Simulation summary

r²SCAN with half a core hole predicts that an O atom (neighbours Zn at 1.91 Å (which has 4 O), Zn at 1.92 Å (5 O), In at 2.14 Å (6 O)) in a-InGaZnO (In:Ga:Zn = 1:1:2) (defect-free, quenched sample 4, 1 eV broadening, energy scale calibrated to ZnO's measured peak) (remark: not checked against measurements; a learned potential made the glass) has a X-ray absorption cross-section σ at O K-edge peak 1 of 2 of 1.14 Mb and an O K-edge XAS peak cross-section (peak 2 of 2) of 0.79 Mb.